Sr2RhAuN (P4/mmm, #123), As on the N site, 1 in every 6 substituted / DFT-r2SCAN / unit-cell edge length a: 5.463 Å / length of lattice vector c: 3.903 Å / average distance from the impurity site to the 2 nearest atoms: 2.290 Å / volume change per atom: 6.423 %
PdGeS (Pca21, #29) / DFT-r2SCAN / unit-cell edge length a: 5.907 Å / unit-cell parameter b: 5.969 Å / length of lattice vector c: 5.873 Å / crystal density: 6.772 g/cm³ / mean distance to the closest neighbouring atom: 2.359 Å / mean separation ⟨d⟩ between sulfur and its 4 closest neighbors: 2.438 Å
ZrVO4F (C2/m, #12) / DFT-HSE06 / unit-cell edge length a: 8.995 Å / unit-cell parameter b: 6.763 Å / length of lattice vector c: 6.491 Å
Mg2PbF6 (P-31m) / DFT-r2SCAN / unit-cell edge length a: 5.252 Å / length of lattice vector c: 5.211 Å / crystal density: 4.933 g/cm³ / mean distance to the closest neighbouring atom: 2.035 Å / minimum atomic pair distance r_min: 1.979 Å